Calculated properties

PdSe$_{2}$ [No. 61], Bi at the Se position, 1-in-16 replacement
functional: r2SCAN
remark: doubtful: it includes the strain energy of another functional's geometry
substitution energy: -0.15 eV

Si$_{2}$GeC [No. 115]
functional: SCAN
remark: doubtful: the cell and its end members may not have kept one structure
energy of mixing from SiGe and SiC in the F-43m structure: 449.1 meV/atom

ordered Ta$_{0.75}$Nb$_{0.25}$SiC$_{2}$ [No. 119], neutral Si vacancy, 32 atoms per supercell
functional: PBEsol
mean outward shift of the defect site's first shell of neighbours: 0.228 Å
largest shift of a host atom: 0.255 Å

InAgTe$_{2}$(11$\bar{2}$0) surface [No. 160], slab thickness = 6.6 Å
functional: PBEsol
electron affinity: 4.56 eV

GaAlN2 [P3m1], (11-20) surface, 9.4 Å film
functional: LDA
mean distance to the nearest neighbour: 1.852 Å
distance between the film's outermost nuclei: 7.897 Å
shortest distance between two atoms: 1.785 Å

ordered Hf$_{0.4}$Zr$_{0.6}$N [No. 12], neutral Hf vacancy, 30-atom host supercell, chemical potentials taken from the elemental phases
functional: PET-OMAD-S (machine-learned potential)
defect formation energy: 2.90 eV

Al2TeSe [R3m], sheet, 4 layers
functional: HSE06
remark: doubtful: the run may have ended in a false, metastable or unconverged electronic or spin state
theoretical smallest direct gap: 2.086 eV

Bi$_{2}$SnZn(11$\bar{2}$0) surface [No. 160], slab thickness = 9.2 Å
functional: PBEsol
surface energy: 0.43 J/m2

Cu$_{3}$InO$_{2}$ [No. 166], Ni at the Cu position, 1-in-12 replacement
functional: PBEsol
density of states within about 0.4 eV of the Fermi level: 0.215 states/eV per atom

Sc$_{2}$O$_{3}$(100) surface [No. 12], slab thickness = 11.3 Å
functional: PBEsol
ionization energy: 6.52 eV

BaCdPF [P4/nmm], (100) surface, 6.6 Å film
functional: PBE
surface energy: 0.63 J/m2

Mo$_{3}$S$_{4}$Se$_{2}$ [No. 8], 2D sheet, number of layers: 1
functional: PET-MAD-S 1.6+D3(BJ) (machine-learned potential)
cleavage energy: 0.45 J/m2

ordered In$_{0.25}$Ga$_{0.25}$Al$_{0.5}$P(11$\bar{2}$0) surface [No. 156], slab thickness = 5.9 Å
functional: PBEsol
theoretical smallest direct gap: 1.150 eV

Al$_{2}$Ga$_{3}$InN$_{6}$ [No. 115], Pb at the In position, 1-in-4 replacement
functional: PBEsol
lattice constant a: 3.216 Å
lattice constant c: 13.68 Å
mean distance from the doped site to its 4 nearest neighbours: 2.227 Å
change in volume per atom: 1.017 %

SiC [No. 156]
functional: PBE
lattice constant a: 3.095 Å
lattice constant c: 12.66 Å

tetragonal WSi$_{2}$(001) surface, slab thickness = 11.7 Å
functional: r2SCAN
remark: doubtful: it includes the strain energy of another functional's geometry
surface energy: 2.66 J/m2

Mo$_{2}$Ti(010) surface [No. 69], slab thickness = 9.1 Å
functional: PBE
work function: 4.53 eV

PtSnS$_{3}$Se [No. 6], 2D sheet, 2 ML
functional: LDA
remark: doubtful
electron affinity: 5.40 eV

ordered Ta$_{0.25}$Nb$_{0.75}$Cr$_{2}$ [No. 156]
functional: PBEsol
energy of formation: -0.04 eV/atom

WNbSe$_{3}$Te [No. 156], neutral Cu interstitial defect, 24 atoms per supercell
functional: rVV10
density of states within about 0.4 eV of the Fermi level: 0.395 states/eV per atom

Sn3H, sheet, with Cl for the outermost H
functional: PBEsol
remark: doubtful
work function: 6.27 eV

In$_{2}$O$_{3}$, film, in (0001) orientation,, ~10 Å thick
functional: PBE0@PBE
electron affinity: 4.58 eV

ordered InSb$_{0.5}$As$_{0.5}$ [No. 115]
functional: PBEsol
lattice constant a: 4.463 Å
lattice constant c: 6.298 Å

ordered Ga$_{3.5}$Al$_{0.5}$NP$_{3}$ [No. 8], Si at the N position (next to 3 Al and 1 Ga), 1-in-6 replacement
functional: PBE
remark: doubtful: the moment doesn't fit the electron count, so bands are partly filled on this k-mesh
net spin moment of the cell: 0.875 μB
largest spin moment on one atom: 0.133 μB

SiO2 [Pna21], (010) surface, 10.6 Å film
functional: BKS (force field)
remark: doubtful
surface energy: 2.79 J/m2
observed: SiO2 (amorphous): mean surface energy 0.26 J/m² (siloxane (Si-O-Si) surface)

ordered Hf$_{0.5}$Zr$_{0.5}$O$_{2}$(100) surface [No. 59], slab thickness = 7.1 Å
functional: PBE
electron affinity: 2.29 eV

NbTa$_{2}$C$_{3}$(001) surface [No. 71], slab thickness = 4.8 Å
functional: PBE
density of states within about 0.2 eV of the Fermi level: 0.675 states/eV per atom

SnHfTeS$_{3}$ [No. 6]
functional: LAK
remark: doubtful: it includes the strain energy of another functional's geometry
energy of formation: -0.94 eV/atom

ordered WSe$_{1.25}$Te$_{0.75}$ [No. 156], Sb at the Se position (site 3 of 5), 1-in-15 replacement
functional: PBE+D3(BJ)
remark: doubtful
net spin moment of the cell: 0.237 μB
largest spin moment on one atom: 0.028 μB

ordered Ge$_{0.25}$Si$_{0.75}$O$_{2}$(010) surface [No. 65], slab thickness = 9.1 Å
functional: PBEsol+D3(BJ)
electron affinity: 5.64 eV

Al$_{6}$N$_{5}$P [No. 156], neutral N vacancy (site 2 of 5), 36-atom host supercell, chemical potentials taken from the elemental phases
functional: PBEsol
defect formation energy: 5.83 eV

L12 PdCo$_{3}$
functional: PBEsol
elastic Debye temperature: 478.2 K